Computed values

## missing O atom with 2 H atoms added, near the boundary of amorphous Hf₀.₅Zr₀.₅O₂ on amorphous SiO₂, 1.2 Å into the amorphous Hf0.5Zr0.5O2 from interface 1
HSE06 results
remark: one site in one model; the passivant doesn't stay bonded at the defect; a nearby site is lower; a lower state of another sort isn't counted; its depth differs with its charge; this method missed its lab check
(+4/+2) charge transition level above the a-Hf₀.₅Zr₀.₅O₂ VBM: 2.59 eV